First-principles data

When the point defect Pt_Zn in wurtzite ZnO (charge -1, 1 unpaired electron, Pt relaxed off the site, no free-carrier scattering, averaged over directions) is calculated with PBEsol (partly with r²SCAN force constants) + T-matrix and Boltzmann transport (remark: the same calculation in r2SCAN missed its lab check on dopants that give free carriers; the defect's scattering is probably a little low; leaves out scattering by the defect's spin or reorientation), the threshold defect concentration (10% decrease in lattice thermal conductivity κ_lat, 300 K) is 3.7e+18 cm⁻³ and the threshold defect concentration (50% decrease in lattice thermal conductivity κ_lat, 300 K) is 6.1e+19 cm⁻³.
We ran HSE06 (partly with r²SCAN force constants) + T-matrix and Boltzmann transport on the point defect Rh_In in ZnInGaO₄ [R3m, rhombohedral] (ordered model, neutral, averaged over directions) (remark: the same calculation in r2SCAN missed its lab check; the real, disordered material conducts heat much less well) and found that its threshold defect concentration (10% decrease in lattice thermal conductivity κ_lat, 300 K) is 2.5e+20 cm⁻³.
When Fe on Ga's site in α-Ga2O3 [R-3c] (charge +2, 3 unpaired electrons, no free-carrier scattering, averaged over directions) is calculated with PBEsol (partly with r²SCAN force constants) + T-matrix and Boltzmann transport (remark: the same calculation in r2SCAN missed its lab check on dopants that give free carriers; the defect's scattering is probably a little low; leaves out scattering by the defect's spin or reorientation), the threshold defect concentration (10% decrease in lattice thermal conductivity κ_lat, 300 K) is 1.1e+20 cm⁻³.
When the point defect Feᵢ in zinc-blende ZnSe [F4̄3m, cubic] (charge +1, 3 unpaired electrons, no free-carrier scattering) is calculated with PBEsol (partly with r²SCAN force constants) + T-matrix and Boltzmann transport (remark: the same calculation in r2SCAN missed its lab check on dopants that give free carriers; the defect's scattering is probably a little low; leaves out scattering by the defect's spin or reorientation), the threshold defect concentration (10% decrease in lattice thermal conductivity κ_lat, 300 K) is 1.4e+19 cm⁻³ and the threshold defect concentration (50% decrease in lattice thermal conductivity κ_lat, 300 K) is 2.8e+20 cm⁻³.
We ran PBEsol (partly with r²SCAN force constants) + T-matrix and Boltzmann transport on the point defect H_As in zinc-blende InAs [F4̄3m, cubic] (neutral, H relaxed off the site, like an interstitial beside a vacancy) (remark: the same calculation in r2SCAN missed its lab check; from a small supercell, whose images affect the defect strongly; the host's gap nearly or wholly closes in this functional; rough, as a distortion around the defect is nearly unstable) and found that its threshold defect concentration (10% decrease in lattice thermal conductivity κ_lat, 300 K) is 3.4e+18 cm⁻³ and its threshold defect concentration (50% decrease in lattice thermal conductivity κ_lat, 300 K) is 5.6e+19 cm⁻³.